{"formula": "monoclinic Ga₂O₃", "case": "hydrogen interstitial next to a gallium monovacancy (Hᵢ–V_Ga), Ga site, CN = 4 (O), d_avg = 1.84 Å, M = 1 μB (q = +1), 2 μB (q = 0), metastable at q = +1", "xc": "HISS + one-dimensional multiphonon theory with HSE06 coupling", "remark": "may be a broken-symmetry spin state; one charge is never the lowest (negative U); the spin is unsure; the host also self-traps holes; from an extrapolated curve; other routes probably dominate; such values missed their lab check badly, and real capture can be far faster", "hole capture cross section by direct multiphonon emission at 300 K for the defect in charge state 0 [cm²]": 9.6e-18}
{"formula": "diamond cubic Si", "case": "substitutional zinc next to substitutional germanium (Zn_Si–Ge_Si), overall spin moment 2 μB when the defect charge is 0, 1 μB when it is -1", "xc": "HSE06 + one-dimensional multiphonon theory", "remark": "the spin is unsure; from an extrapolated curve; such values missed their lab check badly, and real capture can be far faster", "hole capture cross section by direct multiphonon emission at 300 K for the defect in charge state -1 [cm²]": 3.4e-14, "hole capture cross section by direct multiphonon emission at 150 K for the defect in charge state -1 [cm²]": 2.4e-14, "hole capture cross section by direct multiphonon emission at 450 K for the defect in charge state -1 [cm²]": 4.3e-14, "direct multiphonon rate coefficient for hole capture at T = 300 K into the defect with initial charge q = -1 [cm³/s]": 5.2e-07, "apparent activation energy E_σ for hole capture at charge -1, from the cross-section near 300 K [eV]": 0.02}